We ran transition-state theory on optB88-vdW//r2SCAN+rVV10 (no better than guessing on published processes) on the initial uptake of tricarbonyl(trimethylenemethane)ruthenium after the inhibitor benzaldehyde (100 Pa; a full layer wherever it stays) on bare Ru(0001) surface relative to amorphous SiO2 with 4.1 OH nm⁻² (precursor pressure at the surface 10 Pa) (remark: r2SCAN+rVV10 missed its lab check on sticking probabilities; first steps on ideal surfaces, not a film's selectivity; one patch of a glass that a learned potential made; the reference surface relaxed to a lower form; the slab has a lower form; this approach missed its lab check on selectivity; uptake on Ru(0001) may be too high) and found that its log10 uptake rate on Ru(0001) minus log10 uptake rate on SiO2 at 150 °C is -10.8.